Simulation summary

| Compound | Space group | Case | Functional | Result |
|---|---|---|---|---|
| Pd₂InBi | P4/mmm | - | r2SCAN | formation energy -0.36 eV per atom |
| Sc₂Rh₅AgB₂ | Cmmm | - | r2SCAN | total magnetic moment per atom 0.00 Bohr magnetons per atom |
| CsTl₃Te₄ | P4/mcc | no spin | r²SCAN+rVV10 | formation energy -0.47 eV per atom |
| Hf₂Rh₅AlB₂ | P4/mbm | - | PBE | total magnetic moment per atom 0.00 Bohr magnetons per atom |